Compound & Symmetry & Case & measured & Functional & Remark & Result \\
\hline
Ra3Bi2O8 & R-3m & (01-15) surface & - & r²SCAN & - & specific surface energy 0.51 J m-2 \\
Pd3Te & I-4 & - & - & r²SCAN & - & incompressibility 135 GPa \\
Er3Cu4Ge4 & Immm & (001) facet & - & r²SCAN & - & specific surface energy 1.62 J m-2 \\
Na2In2SiS6 & Cc & - & density 3.065 g/cm³ (monoclinic, single crystal, calculated from cell, X-ray) & r²SCAN & - & ρ_calc 2.96 g/cc; energy relative to the most stable decomposition products -17 meV per atom; cohesive energy Ec 3.70 eV per atom \\
Ti2Re & P-3m1 & - & - & r2SCAN+rVV10 & - & average volume per atom 15.5 Å³/atom \\
Hf2Ti2N3 & C2/m & dilute W solute & - & r²SCAN & - & W solution energy E_sol 1.93 eV; E_sol(W) at the solubility limit 1.96 eV; volume change per W solute atom -0.6 Å3 \\
Hf3ZnN & Cmcm & - & - & r²SCAN & - & elongation of the crystal's equilibrium form 1.02; particle flatness (Wulff model) 1.05; largest {hkl} Wulff area fraction 31 %; mean surface energy of the equilibrium morphology 2.126 J m-2; 5 nm particle formation energy -0.706 eV per atom; ECS sphericity 0.95 \\
LiMg2Ga & Fm-3m & (311) facet & - & r²SCAN & - & specific surface energy 0.64 J m-2 \\
Cs2CaTe2 & Ibam & - & - & HSE06 & - & calculated energy gap 2.96 eV \\
Sc3MgIn4 & I4/mmm & - & - & r²SCAN & the magnetic order is undecided & site magnetic moment (max.) 0.38 Bohr magnetons; saturation magnetic polarisation Js 0.06 T; unsigned degree of spin polarisation at EF 10 %; ferromagnetic stabilization energy relative to the lowest competing magnetic order 1 meV per magnetic atom \\
La2Ir3Al & R-3m & - & - & r²SCAN & - & E_form -0.87 eV per atom \\
CaGa4O7 & C2/c & - & - & r²SCAN & - & total (electronic + ionic) dielectric constant 10.0 \\
Cd2Sn2Sb3As & C2 & (31-1) facet & - & RPBE & - & specific surface energy 0.25 J m-2 \\
Sc5Ru4Au & P4/mmm & - & - & PBEsol & - & calculated energy gap 0.00 eV \\
Nd2Hf2O7 & Fd-3m & - & - & r²SCAN & - & average volume per atom 13.8 Å³/atom \\
CuHgSe2 & I-42d & (211) facet & - & r²SCAN & - & specific surface energy 0.35 J m-2 \\
CsK2PdF5 & P4/mbm & - & - & G₀W₀@r2SCAN, before the exciton & - & calculated G0W0 band gap without excitonic effects 6.43 eV \\
BaCa26O27 & Fm-3m & - & - & r2SCAN0 & - & average volume per atom 13.9 Å³/atom \\
ErAgSe2 & P212121 & - & - & r2SCAN+rVV10 & 4f moments left out & total magnetic moment per atom 0.00 μB per atom \\
Cs2Mg3SnP4 & Cm & - & - & r2SCAN+rVV10 & - & total magnetic moment per atom 0.00 μB per atom \\
Ba7VW8O32 & P1 & - & - & B3LYP & the magnetic order is undecided & total magnetic moment per atom 0.06 μB per atom \\
A15 trichromium silicide & - & (110) facet & - & r²SCAN & - & specific surface energy 2.57 J m-2 \\
BaNpO4 & Pbcm & (120) surface & - & r²SCAN & - & specific surface energy 0.84 J m-2 \\
Cu3SbS4 & P-43m & - & Cu3SbS4 (famatinite, I-42m): density 4.635 g/cm³ (300 K) & r²SCAN & - & ρ_calc 4.72 g/cc; energy relative to the most stable decomposition products 18 meV per atom; cohesive energy Ec 3.56 eV per atom; Fermi-level density of states 0.21 per eV per atom \\
YIr2In7 & I4/mmm & (116) surface & - & r2SCAN+rVV10 & - & vacuum work function 4.27 eV \\
CuSb & P63/mmc & - & - & r²SCAN & - & total magnetic moment per atom 0.00 μB per atom \\
Na2TlGdCl6 & R-3 & - & - & r²SCAN & the magnetic order is undecided & site magnetic moment (max.) 6.95 Bohr magnetons; saturation magnetic polarisation Js 0.27 T; ferromagnetic stabilization energy relative to the lowest competing magnetic order 0.0 meV per magnetic atom \\
Ag16RhSn7Te8S16 & P1 & - & - & r2SCAN+rVV10 & - & average volume per atom 25.9 Å³/atom \\
MgB2C2 & Pnnm & (001) facet & - & r2SCAN+rVV10 & - & ionization potential (semilocal DFT) 4.63 eV; electron affinity at the semilocal level 3.13 eV \\
Ca5Pt2 & C2/c & - & - & r²SCAN & - & total magnetic moment per atom 0.00 μB per atom \\
weberite-type La3TaO7 & Cmcm & interstitial Li & - & r2SCAN, against HSE06's band edges & - & donor depth below Ec 0.57 eV; deepest defect level measured from the nearest band edge 0.57 eV \\
Zr3Co & P-3m1 & (01-14) facet & - & r²SCAN & perhaps lowered by a distortion & specific surface energy 1.42 J m-2 \\